Task: estimate the a mean-field microkinetic model on r2SCAN+rVV10//rev-vdW-DF2 (worse than guessing on published processes) result for molybdenum thermal ALD on the Mo(110) surface by alternating MoOCl3 and SiH(CH3)3 pulses (doses: 10 Pa for 2 s then 100 Pa for 10 s, with 5 s purges) (remark: this model missed its lab check; saturation is unsure, as dense layers rebuild the surface; no growth of Mo, with solid SiO2 favoured; that may be false, as this functional puts deposition too far uphill).
Answer: net Mo growth per cycle (400 °C) 0.00 atoms/nm²